SevenNet-l3i5 (machine-learned potential) predicts that Se substituting for O (site 3 of 3) in Ca2Al2O5 (Ima2) (1 in 20) has an energy of substitution of 4.65 eV.
GGA-PBEsol predicts that a Nb substitutional on Zr (Nb<sub>Zr</sub>) in ordered BaZr<sub>0.5</sub>Ti<sub>0.5</sub>O<sub>3</sub> (Fm-3m, #225) (1 in every 4 substituted) (remark: doubtful) has an energy of substitution of 1.96 eV.
optB88-vdW gives a W substitutional on Nb (W<sub>Nb</sub>) in ZrNbRuC (P-6m2, #187) (1 in every 8 substituted) (remark: doubtful: it includes the strain energy of another functional's geometry) an energy of substitution of 0.74 eV.
r2SCAN+D3(BJ) predicts that an Ir substitutional on Ti (Ir<sub>Ti</sub>) in 1T-TiS<sub>2</sub> (P-3m1, #164) (1 in every 9 substituted) has an energy of substitution of 3.77 eV.
optB88-vdW predicts that Ir substituting for Co (6-fold site) in Hf4Co7Ge6 (Im-3m) (1 in 14) (remark: doubtful: it includes the strain energy of another functional's geometry) has an energy of substitution of -0.59 eV.
DFT-LDA predicts that a Sc substitutional on Zr (Sc<sub>Zr</sub>) (7-fold site) in Zr<sub>5</sub>InPb<sub>3</sub> (P6<sub>3</sub>/mcm, #193) (1 in every 20 substituted) (remark: doubtful: it includes the strain energy of another functional's geometry) has an energy of substitution of -0.22 eV.
r2SCAN+rVV10 gives an I substitutional on Te (I<sub>Te</sub>) in CrPd<sub>5</sub>Te (P4/mmm, #123) (1 in every 4 substituted) (remark: not the ground state; doubtful: it includes the strain energy of another functional's geometry) an energy of substitution of 1.27 eV.
r2SCAN+rVV10 predicts that a Ru substitutional on Ir (Ru<sub>Ir</sub>) (next to 2 Fe, 8 Ir and 2 Pt) in FeIr<sub>6</sub>Pt (P4/mmm, #123) (1 in every 24 substituted) (remark: doubtful: it includes the strain energy of another functional's geometry) has an energy of substitution of 0.01 eV.
r2SCAN meta-GGA gives Hg substituting for In (site 2 of 2) in TlInBr3 (R3) (1 in 6) an energy of substitution of 1.69 eV.
GGA-PBEsol gives an Ag substitutional on Ni (Ag<sub>Ni</sub>) (next to 6 Co, 4 Cr and 2 Ni) in Cr<sub>2</sub>Co<sub>3</sub>Ni<sub>3</sub> (Pmmm, #47) (1 in every 12 substituted) (remark: doubtful) an energy of substitution of 1.82 eV.
r2SCAN-L gives Ti substituting for Zr in Zr2Al3 (Fdd2) (1 in 12) (remark: doubtful: it includes the strain energy of another functional's geometry) an energy of substitution of 0.56 eV.
DFT-LDA predicts that an In substitutional on Mg (In<sub>Mg</sub>) in karrooite (MgTi<sub>2</sub>O<sub>5</sub>) (1 in every 6 substituted) (remark: doubtful: it includes the strain energy of another functional's geometry) has an energy of substitution of 3.64 eV.